Computed values

[HSE] wurtzite GaN (space group P63mc), Mn on Ga's site next to a vacancy of Ga, charge 0, spin 5/2, about Cs symmetry, nucleus: Ga with 4 N at 1.93 to 1.95 Å, 3.21 Å from the atom with the most spin, mean of 2 alike (remark: may be spin-contaminated; the isotropic part lacks core polarization): ⁶⁹Ga A-tensor eigenvalue of least magnitude = 9.37 MHz, intermediate-magnitude principal value of the ⁶⁹Ga hyperfine tensor = 10.3 MHz, ⁶⁹Ga A-tensor eigenvalue of largest magnitude = 12.3 MHz
[HSE] monoclinic Ga2O3, Cd incorporated on the Ga sublattice (Cd(Ga)), charge +1, spin 1, on the Ga site with 6 O at a mean 2.00 Å, about Cs symmetry, nucleus: Ga with 6 O at 1.93 to 2.04 Å, 2.01 Å from the atom with the most spin, mean of 2 alike (remark: the isotropic part lacks core polarization): ⁶⁹Ga A-tensor eigenvalue of least magnitude = -26.5 MHz, intermediate-magnitude principal value of the ⁶⁹Ga hyperfine tensor = -27.0 MHz, ⁶⁹Ga A-tensor eigenvalue of largest magnitude = -27.0 MHz